Calculated properties

NbTiVSi6 [Fmm2]
functional: N12
enthalpy of formation: -0.68 eV/atom

CsNa2As [Fm-3m]
functional: DFT-r2SCAN
V/N: 28.5 Å3/atom

RuRh2Pd [P4/mmm]
functional: DFT-PBEsol
lowest zone-center optical phonon frequency (negative if imaginary): 122.1 cm⁻¹
basal-plane ρe-ph at 300 K: 7.720 micro-ohm cm
phonon-limited electrical resistivity ρc at 300 K: 11.29 micro-ohm cm
electron-phonon coupling strength λ: 0.410
mean free path of electrons at 300 K: 6.814 nm

Ba2SH2 [P-3m1], at 6 GPa
functional: DFT-PBEsol
εs: 9.7

Rb2KPdF6 [I4/m]
functional: DFT-r2SCAN
V/N: 17.9 Å3/atom

Zr3AlC2 [P6_3/mmc], in the unit cell of Ti3AlC2
functional: DFT-r2SCAN
basal-plane ρe-ph at 300 K: 25.76 micro-ohm cm
phonon-limited electrical resistivity ρc at 300 K: 91.05 micro-ohm cm
electron-phonon coupling strength λ: 0.489
mean free path of electrons at 300 K: 8.178 nm

Y2Ag2Ga [Cmmm], on the lattice of Y2Cu2Ga
functional: HSEsol
theoretical VBM–CBM gap: 0.00 eV

Mo3Rh2Ni [P-6m2]
functional: OFR2
DOS near EF (about ±0.2 eV): 0.934 states/eV per atom